At the PET-OMat-S (machine-learned potential) level, tetragonal Y3AgO (space group P4/mbm) shows a bulk modulus B of 77 GPa.